DFT results

At the HSE06 ΔSCF on r²SCAN+rVV10 geometries level, a surface Hf atom (bonded to 5 O, and to N of the adsorbate; 0.9 Å below the adsorbate-free surface's top heavy atom) beside intact adsorbed N2 on pristine (001) facet of m-HfO2 (adsorbed at an areal density of 0.95/nm²) (remark: its lab check passed, but had no case like this; the surface is metastable, as it has a lower form; its calibration, in a metal, may not carry over; less sure for a transition metal in a compound) shows a core-level Hf 4f7/2 binding energy (from the vacuum level of the adsorbate-free surface, calibrated to one measured line) of 22.24 eV.